When Te-site Br in rhombohedral TlGaSeTe (space group No. 160) (substitution level 1/7) is calculated with PET-MAD-S 1.6+D3(BJ) (machine-learned potential), the substitution energy is -0.01 eV.